We ran PBE on the (11-20) facet of rhombohedral TaNbC2 in R-3m (7.9 Å film) and found that its mean NN distance is 2.153 Å, its slab thickness between the outermost nuclei is 6.339 Å and its closest atom–atom distance is 2.082 Å.
When the (100) facet of monoclinic Te8Se in C2 (11.1 Å film) is calculated with PBEsol, the mean NN distance is 2.778 Å, the slab thickness between the outermost nuclei is 9.404 Å and the closest atom–atom distance is 2.588 Å.
When a sheet of LaYTe6 in Amm2 (1 layer) is calculated with PBE+D3(BJ), the mean NN distance is 3.134 Å, the distance between the outermost atomic planes is 9.261 Å and the unit-cell edge length a is 4.340 Å.
We ran PBEsol on the (11-20) facet of rhombohedral Sn2CGe in R3m (7.8 Å film) and found that its mean NN distance is 2.276 Å, its slab thickness between the outermost nuclei is 7.342 Å and its closest atom–atom distance is 2.116 Å.
When the (11-20) facet of ilmenite-type LiNbO3 in R-3 (7.8 Å film) is calculated with PBEsol, the mean NN distance is 1.890 Å, the slab thickness between the outermost nuclei is 8.205 Å and the closest atom–atom distance is 1.778 Å.
We ran PBE on a thin (110)-oriented layer of YCu (about 7 Å thick, with Sc for the outermost Y) and found that its mean NN distance is 2.830 Å, its distance between the outermost atomic planes is 4.473 Å and its dNN between a substituted site and the rest of the film is 2.833 Å.
We ran PBEsol on the (010) facet of orthorhombic W2Mo in Fmmm (4.5 Å film) and found that its mean NN distance is 2.567 Å, its slab thickness between the outermost nuclei is 2.035 Å and its closest atom–atom distance is 2.554 Å.
We ran PBE on the (100) facet of orthorhombic TiWO5 in Pmn21 (9.5 Å film) and found that its mean NN distance is 1.786 Å, its slab thickness between the outermost nuclei is 8.523 Å and its closest atom–atom distance is 1.684 Å.
When the (100) facet of tetragonal Ag2HgSiTe4 in I-42m (12.6 Å film) is calculated with r2SCAN, the mean NN distance is 2.606 Å, the slab thickness between the outermost nuclei is 12.86 Å and the closest atom–atom distance is 2.457 Å.
When a 2D sheet of monoclinic TiSnS2Se2 in P2/m (1 layer) is calculated with PBE+D3(BJ), the mean NN distance is 2.528 Å, the distance between the outermost atomic planes is 3.275 Å, the unit-cell edge length a is 3.534 Å and the length of lattice vector b is 6.423 Å.
We ran LDA on the (11-20) facet of wurtzite GaSb (8.5 Å film) and found that its mean NN distance is 2.596 Å, its slab thickness between the outermost nuclei is 6.866 Å and its closest atom–atom distance is 2.579 Å.
When the (0001) surface of 4H-Ag in P63/mmc (16.9 Å film) is calculated with PBE, the mean NN distance is 2.919 Å, the slab thickness between the outermost nuclei is 14.45 Å and the closest atom–atom distance is 2.919 Å.
We ran PBE on the (010) surface of W3Ge2Si4 in Fmm2 (6.9 Å film) and found that its mean NN distance is 2.551 Å, its slab thickness between the outermost nuclei is 5.161 Å and its closest atom–atom distance is 2.495 Å.
When a thin (110)-oriented layer of NaTl (about 8 Å thick, with Pb for the outermost Na) is calculated with PBE, the mean NN distance is 3.319 Å, the distance between the outermost atomic planes is 5.885 Å and the dNN between a substituted site and the rest of the film is 3.300 Å.
We ran PBEsol on the (100) facet of tetragonal Fe2PtPd in I4/mmm (3.8 Å film) and found that its mean NN distance is 2.538 Å, its slab thickness between the outermost nuclei is 2.298 Å and its closest atom–atom distance is 2.514 Å.
We ran PBE on the (10-10) facet of 2H-Au (15.1 Å film) and found that its mean NN distance is 2.849 Å, its slab thickness between the outermost nuclei is 12.62 Å and its closest atom–atom distance is 2.849 Å.
We ran PBE on the (110) surface of IrCo3 in Cmc21 (13.1 Å film) and found that its mean NN distance is 2.486 Å, its slab thickness between the outermost nuclei is 11.87 Å and its closest atom–atom distance is 2.409 Å.
When a sheet of HfSe2 in P63/mmc (3 layers) is calculated with PBE+D3(BJ), the mean NN distance is 2.690 Å, the distance between the outermost atomic planes is 16.24 Å and the average interlayer distance d is 6.434 Å.
When the (010) facet of orthorhombic NbWMo in Fmm2 (6.7 Å film) is calculated with LDA, the mean NN distance is 2.696 Å, the slab thickness between the outermost nuclei is 4.590 Å and the closest atom–atom distance is 2.665 Å.
We ran PBEsol on a 2D sheet of Cr2BrCl5 and found that its mean NN distance is 2.342 Å, its distance between the outermost atomic planes is 2.794 Å, its unit-cell edge length a is 5.946 Å, its length of lattice vector b is 10.44 Å, its Cl–neighbour distance averaged over the 2 closest atoms is 2.326 Å and its Br–neighbour distance averaged over the 2 closest atoms is 2.467 Å.
When the (010) facet of monoclinic Ge2STe in Cm (4.0 Å film) is calculated with PBE, the mean NN distance is 2.530 Å, the slab thickness between the outermost nuclei is 2.106 Å and the closest atom–atom distance is 2.437 Å.
We ran PBE on the (100) surface of MnP-type NiSi in Pnma (5.2 Å film) and found that its mean NN distance is 2.280 Å, its slab thickness between the outermost nuclei is 4.223 Å and its closest atom–atom distance is 2.266 Å.
When a thin (10-10)-oriented layer of AlAs (about 14 Å thick, with N for the outermost As) is calculated with PBEsol, the mean NN distance is 2.253 Å, the distance between the outermost atomic planes is 9.957 Å and the dNN between a substituted site and the rest of the film is 1.814 Å.
We ran PBEsol on a thin (110)-oriented layer of CdGeAs2 (about 8 Å thick (on the ordered crystal's own axes), with P for the outermost As) and found that its mean NN distance is 2.417 Å, its distance between the outermost atomic planes is 7.003 Å and its dNN between a substituted site and the rest of the film is 2.235 Å.